First-principles data

BaGeTeO6 in P-31c, trigonal was studied in r²SCAN, where its 5s orbital population per Te atom (occupied states) equals 0.7, its centre of gravity of the occupied Te 5s states with respect to the top of the valence band equals -9.01 eV, its 5p orbital population per Te atom (occupied states) equals 1.3, its centre of gravity of the occupied Te 5p states with respect to the top of the valence band equals -4.64 eV, its 2p orbital population per O atom (occupied states) equals 5.1 and its centre of gravity of the occupied O 2p states with respect to the top of the valence band equals -1.86 eV. Cd6Si6O17(OH)2 in P-1 was studied in r²SCAN, where its 4d orbital population per Cd atom (occupied states) equals 9.9, its centre of gravity of the occupied Cd 4d states with respect to the top of the valence band equals -6.05 eV, its 1s orbital population per H atom (occupied states) equals 0.3, its centre of gravity of the occupied H 1s states with respect to the top of the valence band equals -5.35 eV, its 3p orbital population per Si atom (occupied states) equals 0.9 and its centre of gravity of the occupied Si 3p states with respect to the top of the valence band equals -4.66 eV. PuRb2As2O6 in P-3m1, trigonal was studied in r2SCAN+U, where its 4s orbital population per As atom (occupied states) equals 1.2, its centre of gravity of the occupied As 4s states with respect to the top of the valence band equals -7.22 eV, its 4p orbital population per As atom (occupied states) equals 1.8, its centre of gravity of the occupied As 4p states with respect to the top of the valence band equals -3.76 eV, its 2p orbital population per O atom (occupied states) equals 4.9 and its centre of gravity of the occupied O 2p states with respect to the top of the valence band equals -2.77 eV. LuFr3F6 in I4/m, tetragonal was studied in r²SCAN, where its 5d orbital population per Lu atom (occupied states) equals 1.0, its centre of gravity of the occupied Lu 5d states with respect to the top of the valence band equals -2.38 eV, its 4f orbital population per Lu atom (occupied states) equals 14, its centre of gravity of the occupied Lu 4f states with respect to the top of the valence band equals -0.30 eV, its 2p orbital population per F atom (occupied states) equals 5.7 and its centre of gravity of the occupied F 2p states with respect to the top of the valence band equals -1.82 eV.